Calculated properties

monoclinic Rb$_2$Cu$_3$FeF$_{12}$ [C2/m] by r2SCAN+U -> site moments (Fe) 4.02 μB
rhombohedral La$_3$MnNi$_8$ [R3m] by r2SCAN meta-GGA -> site moments (Mn) 4.19 μB
rhombohedral BaSr$_7$MnFe$_7$O$_{24}$ [R3m] by r2SCAN+U -> site moments (Mn) 2.86 μB
monoclinic ordered Y$_2$Ga$_{0.5}$Al$_{0.5}$ [C2/c] by r2SCAN meta-GGA -> site moments (Al) -0.05 μB
C2K2O6Rb [R-3m] by r2SCAN meta-GGA -> site moments (O) 0.11 μB
orthorhombic Rb$_2$CuMnSe$_4$ [Fddd] by r2SCAN+rVV10 -> site moments (Cu) -0.15 μB, site moments (Mn) 2.54 μB, site moments (Se) -0.09 μB
tetragonal TiMnAl$_2$ [P4/mmm] by r2SCAN meta-GGA -> site moments (Mn) 3.15 μB, site moments (Al) -0.06 μB
trigonal CaAgCrCl$_6$ [P$\bar{3}$1c] by r2SCAN+U -> site moments (Cr) 2.77 μB
monoclinic SrPdNpS$_3$ [P2$_1$/m] by r2SCAN meta-GGA -> site moments (Pd) -0.03 μB, site moments (Np) 3.30 μB
monoclinic NaCePu$_2$S$_4$ [P2/m] by r2SCAN meta-GGA -> site moments (Ce) 1.03 μB
monoclinic Cs$_2$NaMnO$_4$ [P2$_1$/m] by r2SCAN+U -> site moments (Mn) 1.54 μB
hexagonal Sc$_2$Sn [P6$_3$/mmc] by r2SCAN meta-GGA -> site moments (Sn) -0.09 μB
V4Co2C [Fd-3m] by r2SCAN meta-GGA -> site moments (Co) 1.32 μB, site moments (C) -0.05 μB
monoclinic C$_{10}$H$_{24}$N$_2$NiO$_6$ [C2] by r2SCAN+rVV10 -> site moments (Ni) 1.66 μB
trigonal Ti$_2$Co$_4$Al$_3$ [P$\bar{3}$m1] by r2SCAN meta-GGA -> site moments (Ti) -0.18 μB
LuNpO4 [R-3m] by r2SCAN meta-GGA -> site moments (Np) 1.81 μB
C16H12CoN2O6 [P21/c] by r2SCAN+rVV10 -> site moments (Co) 2.57 μB
trigonal Eu$_2$SF$_2$ [P$\bar{3}$m1] by r2SCAN meta-GGA -> site moments (Eu) 6.72 μB, site moments (S) -0.06 μB
Mg30FeCrO32 [Pmmm] by r2SCAN+U -> site moments (Fe) 3.42 μB, site moments (Cr) -3.14 μB
LiCoScF6 [P-31c] by r2SCAN+U -> site moments (Co) 2.65 μB, site moments (F) 0.03 μB
monoclinic Rb$_3$NpGe$_2$O$_8$ [C2/m] by r2SCAN meta-GGA -> site moments (Np) 1.80 μB
Ta4Fe7Ge6 [Im-3m] by r2SCAN meta-GGA -> site moments (Ge) 0.00 μB
Cl6CsPbPu [C2] by r2SCAN+U -> site moments (Pu) 4.72 μB
monoclinic Y$_5$Ga$_2$ [C2/c] by r2SCAN meta-GGA -> site moments (Ga) -0.05 μB
monoclinic Y$_3$ScRh [C2/m] by r2SCAN meta-GGA -> site moments (Sc) 0.10 μB
tetragonal Sc$_2$MnRh$_5$B$_2$ [P4/mbm] by r2SCAN meta-GGA -> site moments (Sc) -0.10 μB, site moments (Mn) 3.89 μB
monoclinic In$_2$NpCl$_4$F$_2$ [C2/m] by r2SCAN+rVV10 -> site moments (Np) 2.54 μB
rhombohedral GaRuF$_6$ [R$\bar{3}$] by r2SCAN meta-GGA -> site moments (Ru) 0.66 μB
tetragonal Tl$_2$NpF$_6$ [P4$_2$/mnm] by r2SCAN+U -> site moments (Np) 2.58 μB
CsLiUBr6 [P-31c] by r2SCAN+U -> site moments (U) 1.97 μB
tetragonal Cs$_2$VBr$_2$Cl$_4$ [I4/mmm] by r2SCAN+U+rVV10 -> site moments (V) 0.99 μB
monoclinic K$_3$La$_2$CeTe$_6$ [C2/m] by r2SCAN+rVV10 -> site moments (Ce) 1.04 μB